DFT results

compound  space group  system  functional  remark  result
Pt4SSe5Te2  P1  neutral Se-on-Pt antisite (site 4 of 4), 24-atom cell  HSE  -  electronic DOS in a window of about ±0.4 eV centered on the Fermi energy 0.172 states/eV per atom
U2N3  P-3m1, #164  P incorporated on the N sublattice (4-fold site), site fraction 1/18  r²SCAN  -  electronic DOS in a window of about ±0.4 eV centered on the Fermi energy 0.650 states/eV per atom; spin polarization around the Fermi energy 97.74 %; net spin magnetisation per cell 18 Bohr magnetons; max. atomic spin moment ms 1.363 Bohr magnetons
Ag2Y3La  P4/mmm, #123  -  r²SCAN  -  electronic DOS in a window of about ±0.4 eV centered on the Fermi energy 1.047 states/eV per atom
MgAg3ZnGa  P21/m  -  HSE  -  electronic DOS in a window of about ±0.4 eV centered on the Fermi energy 0.217 states/eV per atom
Fe2NiW  P4/mmm  -  vdW-DF2  -  electronic DOS in a window of about ±0.4 eV centered on the Fermi energy 0.775 states/eV per atom; spin polarization around the Fermi energy -30.38 %; max. atomic spin moment ms 1.110 Bohr magnetons
Al5N4As  Cm, #8  O incorporated on the N sublattice (site 1 of 2), site fraction 1/12  GGA-PBEsol  -  electronic DOS in a window of about ±0.4 eV centered on the Fermi energy 0.063 states/eV per atom
ordered ScSe0.75S0.25  Cmmm, #65  -  HSE  -  electronic DOS in a window of about ±0.4 eV centered on the Fermi energy 0.400 states/eV per atom
V2MoSe6  P-1  W substituting for Mo, 1 in 4  r²SCAN+D3(BJ)  -  electronic DOS in a window of about ±0.4 eV centered on the Fermi energy 0.403 states/eV per atom
D019 SnTi3  P63/mmc, #194  Mn incorporated on the Sn sublattice, 25% Mn doping  r²SCAN  doubtful: the cells may be in different spin or electronic states, so their differences needn't come from the stated change  electronic DOS in a window of about ±0.4 eV centered on the Fermi energy 0.952 states/eV per atom
Nb3Ru4Cu  I4/mmm  neutral Nb vacancy (8-fold site), 32-atom cell  GAM  -  electronic DOS in a window of about ±0.4 eV centered on the Fermi energy 0.617 states/eV per atom
Sn4Ni2PtPd  P4mm, #99  -  vdW-DF2  -  electronic DOS in a window of about ±0.4 eV centered on the Fermi energy 0.482 states/eV per atom; alloy formation enthalpy from the P4mm parent compounds PdNiSn2 and PtNiSn2 1.882 meV/atom
Al5NiCuRu3  Pm, #6  -  r²SCAN+rVV10  -  electronic DOS in a window of about ±0.4 eV centered on the Fermi energy 0.262 states/eV per atom
Cu2Ag5  C2/m, #12  neutral Ag interstitial, 35 atoms/cell  r²SCAN+SOC  -  electronic DOS in a window of about ±0.4 eV centered on the Fermi energy 0.272 states/eV per atom
Sn2FeBa3O9  P-3m1, #164  neutral Ba vacancy (site 1 of 2), 30 atoms/cell  GGA-PBEsol  -  electronic DOS in a window of about ±0.4 eV centered on the Fermi energy 0.263 states/eV per atom; spin polarization around the Fermi energy -1.41 %; net spin magnetisation per cell 6.286 Bohr magnetons; max. atomic spin moment ms 2.306 Bohr magnetons
TaNbW2S8  P-6m2  Cl substituting for S (site 2 of 4), 1 in 24  HSE06+D3(BJ)  -  electronic DOS in a window of about ±0.4 eV centered on the Fermi energy 0.344 states/eV per atom
GaNbMg14  P-6m2, #187  neutral Mg vacancy (next to 12 Mg), 32 atoms/cell  GGA-PBEsol  doubtful: the average over energy may be far from the value at the Fermi level itself, and can even change the other way  electronic DOS in a window of about ±0.4 eV centered on the Fermi energy 0.475 states/eV per atom
K2BaCuN6O12  Fmmm  -  GGA-PBEsol  -  electronic DOS in a window of about ±0.4 eV centered on the Fermi energy 0.131 states/eV per atom; spin polarization around the Fermi energy -31.06 %; max. atomic spin moment ms 0.481 Bohr magnetons
Zn6Sr5  C2/m, #12  Ga incorporated on the Zn sublattice (site 3 of 3), site fraction 1/18  r²SCAN  -  electronic DOS in a window of about ±0.4 eV centered on the Fermi energy 0.781 states/eV per atom
GaInHf4C2  C2/m, #12  -  BEEF-vdW  -  electronic DOS in a window of about ±0.4 eV centered on the Fermi energy 0.294 states/eV per atom
IrRh7  Fm-3m  -  HSE  -  electronic DOS in a window of about ±0.4 eV centered on the Fermi energy 0.931 states/eV per atom
L12 TiAl3  Pm-3m  Pb substituting for Ti, 12.5% Pb  HSE  -  electronic DOS in a window of about ±0.4 eV centered on the Fermi energy 0.442 states/eV per atom
NiHf2Si2  C2/m, #12  neutral interstitial H, 30 atoms/cell  HSEsol  doubtful: the average over energy may be far from the value at the Fermi level itself, and can even change the other way  electronic DOS in a window of about ±0.4 eV centered on the Fermi energy 0.358 states/eV per atom
Mg5Rh4In  P4/mmm  neutral In vacancy, 40-atom cell  r²SCAN  -  electronic DOS in a window of about ±0.4 eV centered on the Fermi energy 0.494 states/eV per atom
GaZr4PN2  P-6m2, #187  C incorporated on the N sublattice, site fraction 1/8  r²SCAN  -  electronic DOS in a window of about ±0.4 eV centered on the Fermi energy 0.270 states/eV per atom